Simulation summary

r²SCAN with a full core hole predicts that an O atom (neighbours Zn at 2.00 Å (which has 4 O), Zn at 2.01 Å (4 O), Zn at 2.05 Å (4 O), Zn at 2.06 Å (4 O); 2.86 Å from the defect) at an O vacancy (charge +2; the missing O was bonded to 1 Ga and 3 Zn; nearest metals Zn at 2.2 Å, Zn at 2.4 Å, Zn at 2.8 Å, Ga at 2.9 Å and Ga at 3.1 Å) in amorphous Ga-Zn mixed oxide with a molar Ga-to-Zn ratio of 1:5 (broadening = 1 eV, energy calibrated to expt. ZnO peak) (remark: not checked against measurements; a learned potential made the glass; includes a lasting rearrangement of the glass) has a maximum cross-section σ_max of the 1st of 3 O K-edge absorption peaks of 0.77 Mb, an oxygen K-edge photoabsorption cross section at peak 2 of 3 of 1.13 Mb and an O K-edge XANES peak cross-section (peak 3 of 3) of 0.48 Mb.